formula & symmetry & case & functional & remark & result \\
\hline
β-silicon nitride & P6$_3$/m & C$_\text{Si}$–C$_\text{Si}$ pair, M$_{tot}$ = 1 μ_B at q = -1, M$_{tot}$ = 0 μ_B at q = -2, metastable state at q = -1 & r2SCAN & one charge is never the lowest (negative U); this method missed its lab check & (-2/-1) CTL above the VBM 0.91 eV; (-2/-1) CTL below the CBM 4.08 eV \\
cubic yttria & Ia$\bar{3}$ & Ge$_\text{Y}$–Ge$_\text{Y}$ pair, charge +1, spin 1/2, on the Y site with 6 O at a mean 2.28 Å and the Y site with 6 O at a mean 2.28 Å, about C1 symmetry, nucleus: O with 1 Ge at 1.85 Å and 3 Y at 2.36 to 2.47 Å, 1.85 Å from the atom with the most spin & PBEsol on HSE06 geometries & this charge is never the stable one & isotropic part of the ¹⁷O hyperfine tensor -32.1 MHz; uniaxial hyperfine constant b of the oxygen-17 nucleus (A∥ = a + 2b) -9.37 MHz; quadrupolar coupling constant χ of oxygen-17 -4.62 MHz; site spin magnetisation (Voronoi-cell integration) 0.063 electrons \\
surface step Ru(acac)2(CO)$_2$* → Ru(CH$_3$C(O)CHC(CH$_2$)O)(acac)(CO)$_2$* + H* on a slab of Ru(0001) carrying 12.6 preadsorbed Si atoms per nm² & - & 1.59 nm² cell, acac: acetylacetonate & optB88-vdW//rev-vdW-DF2 & the same calculation in rev-vdW-DF2 missed its lab check on clean surfaces' barriers; the surface itself rearranges; an adsorbed state may be short-lived; the layer has a lower arrangement that the search missed; the search may have missed a lower arrangement of the layer; DFT didn't follow the whole path & activation energy (E$_a$) relative to the adsorbed reactant state 1.01 eV \\
In substituting for Al at the (211) twin boundary in θ-CuAl2 & - & one solute atom per 0.74 nm² & PBEsol & not checked against measurements & Rice-Wang embrittlement energy per solute atom, signed negative for embrittlers and positive for cohesion enhancers, solute at its lowest-energy site on either fracture surface -0.57 eV \\